Calculated properties

## B2ClBr5 (Pm), at 2 GPa
HSE06+D3 results
calculated smallest direct gap: 5.066 eV

## monoclinic bismuth triselenide (P2₁/m, #11), -3% (100) biaxial strain
PBEsol results
calculated smallest direct gap: 0.806 eV
measured: unstrained Bi2Se3 (tetradymite, R-3m): band gap = 0.27 eV (298 K)